First-principles data

crystal; space group; system; method; remark; result
amorphous In-Ga-Zn oxide (In:Ga:Zn = 1:3:6); -; "O atom (neighbours Zn at 1.90 Å (which has 2 O), In at 2.07 Å (5 O), In at 2.13 Å (5 O); 3.03 Å from the defect) at an O vacancy holding one H (charge 0; as H on metal; the missing O was bonded to 1 Ga and 3 Zn; nearest metals Zn at 1.5 Å, Zn at 1.9 Å, Zn at 2.3 Å, Ga at 2.5 Å and In at 3.6 Å)"; DFT (r2SCAN); "not checked against measurements; a learned potential made the glass; it may ionize in a larger cell; this form is never the stable one in HSE06"; "oxygen-17 isotropic hyperfine coupling (HFC) -51.2 MHz; principal ¹⁷O hyperfine coupling constant of smallest magnitude -43.2 MHz; ¹⁷O hyperfine principal value (intermediate in magnitude) -43.4 MHz; largest-magnitude ¹⁷O A-tensor principal component -67.1 MHz"
rock-salt magnesia; -; B atom occupying a Mg lattice site (BMg), charge +1, C3v symmetry, local vibrational mode: the 3rd highest of 3; DFT (r2SCAN); its lab check passed, but had no case like this; "harmonic vibrational frequency 754 cm^-1; harmonic wavenumber ν̃ after ¹¹B → ¹⁰B isotope substitution of the defect boron atom 775 cm^-1"
Si–Si bond rupture in aqueous medium with HF2⁻ as the etching species (silicon represented by the cluster Si(OH)3–SiF3); -; 3 further explicit waters, etchant at 1 mol/L, associative path; ωB97M-V/SMD//B3LYP-D4; "this method missed its lab check; the change with temperature is unreliable"; "ΔG‡(80 °C, largest rise from reactants or any earlier minimum) 36.0 kJ/mol; log10 of the pseudo-first-order Eyring rate constant per bond in s⁻¹ at 80 °C and 1 mol/L etchant 7.5"
reaction TiCpCl3* → Ti(cyclo[CCHCHCHCH])Cl3* + H* on Si-terminated C54-TiSi2(111) precovered with 8.8 Si per nm²; -; 1.36 nm² cell; harmonic transition-state theory on RPBE//rev-vdW-DF2; "the barrier may be far too high, as the top wasn't joined to the reactant; no saddle, as the path falls straight to the products; may be too fast, as any rise to the separated fragments isn't counted; the reactant is unbound in this method, so this means little"; "200 °C forward rate constant, log10(k/s⁻¹) -1.2; 300 °C forward rate constant, log10(k/s⁻¹) 1.1; 400 °C forward rate constant, log10(k/s⁻¹) 2.8"
amorphous In-Ga-Zn-O (In:Ga:Zn = 3:2:1); -; "Ga atom (bonded to 4 O; 3.04 Å from the defect) at an O vacancy holding one H (charge +1; as H on metal; the missing O was bonded to 1 In and 2 Ga; nearest metals Ga at 1.7 Å, Ga at 2.1 Å, In at 2.5 Å, Ga at 3.0 Å and Zn at 3.6 Å)"; HSE06 on r2SCAN geometries; "such values missed their lab check; a learned potential made the glass"; quadrupole interaction constant C_Q of the ⁷¹Ga nucleus 9.9 MHz
wurtzite ZnO with Cd on 25% of the cation sites; -; (0001) film at 0% biaxial strain, one quasi-random Zn36Cd12O48 cell, uniform polarization reversal through the layered hexagonal structure; HSE06 on r2SCAN+rVV10 geometries; -; calculated VBM–CBM gap (at the transition state) 2.33 eV
clean Cu2O(111); -; etch step COF2(g) → COF (on 1 Cu and 1 O) + F (on 2 Cu), with the surface's Cu-Cu formed, and Cu-Cu, Cu-Cu, Cu-O and Cu-O parted (COF2 breaking its C-F bond), 1.24 nm² cell; r2SCAN+rVV10; "the reference surface relaxed to a lower form; the saddle covers only a later part of the step; the surface is metastable, as it has a lower form"; "r(F-C) at the TS, bond broken 1.48 Å; lower bound on the magnitude of the transition-state imaginary frequency 78 cm^-1"
4H-SiC; P63mc; Cl on C's site next to Ti on Si's site, 4H polytype, charge -1, spin 1, on the quasi-cubic site of C and the quasi-cubic site of Si, about Cs symmetry, nucleus: Si with 4 C at 1.81 to 1.91 Å, 3.17 Å from the atom with the most spin, mean of 2 alike; hybrid DFT (HSE06); the isotropic part lacks core polarization; "²⁹Si a_iso -7.62 MHz; ²⁹Si anisotropic HFCC A_aniso (A∥ = A_iso + 2A_aniso) -0.55 MHz"